* cubic diamond (C), Pd_C, 1 × 10²⁰ cm⁻³ defects in the +1 charge state, 1 unpaired electron each, excluding scattering by free carriers: r2SCAN + T-matrix and Boltzmann transport (remark: this method missed its lab check on dopants that give free carriers; leaves out scattering by the defect's spin or reorientation; rough, as its spin state depends on the k-points) reduction of the lattice thermal conductivity at 300 K 83 %, added thermal resistivity at 300 K 2.0 m K/kW